DFT results

With HSE06, we obtain for W on Hf's site next to a vacancy of O in monoclinic HfO2 (P21/c) (charge 0, spin 1, on the O site with 4 Hf at a mean 2.20 Å, about C1 symmetry, nucleus: Hf with 6 O at 2.06 to 2.19 Å, 3.32 Å from the atom with the most spin) (remark: hardly checked against measurements for such a metal; the isotropic part lacks core polarization) a ¹⁷⁷Hf A-tensor eigenvalue of smallest magnitude of -15.3 MHz, a principal component of A(¹⁷⁷Hf) with the second-largest magnitude of -15.6 MHz and a largest-magnitude principal value of the ¹⁷⁷Hf hyperfine tensor of -18.3 MHz.